Computed values

optB88-vdW//rev-vdW-DF2 gives Mo(CH3)Cl4* dissociation into MoCl4* and CH3* on Mo(321) (remark: this method puts whole depositions too far uphill) a ΔE of reaction with adsorbates at infinite separation of -1.10 eV.